WZrSiGe [Pmm2]
functional: PET-OMAD-S (machine-learned potential)
remark: without LO-TO splitting
highest zone-center phonon frequency: 436 cm⁻¹